Simulation summary

| compound | case | method | remark | result |
|---|---|---|---|---|
| gas-phase ion-pair formation e⁻ + Ru(acac) → Ru⁺ + acac⁻ + e⁻ | acac: acetylacetonato | r²SCAN-D4//ωB97X-D3(BJ) | not checked against measurements; a ground state's spin is unsure; an atom's spin-orbit lowering may be too small | thermodynamic energy threshold E_thr at 0 K 8.21 eV |
| β-Si3N4(0001) with 6.0 NH2 and 6.0 NH per nm² | band of the scissor of NH2 bonded to Si (6 modes per cell) at the reacting site after the step N-MoF5* + N2H4 → N-MoF4(NHNH2)* + HF (earlier: MoF6 binds at N-H and loses F as HF; one surface proton had also moved), 1.5 nm² cell | r²SCAN+rVV10 | such values missed their lab check in r2SCAN+rVV10; the product may have lower forms | intensity-weighted harmonic frequency ΣI_iω_i/ΣI_i 1572 cm^-1; harmonic wavenumber ν̃ of the deuterated analogue (D instead of H) 1177 cm^-1 |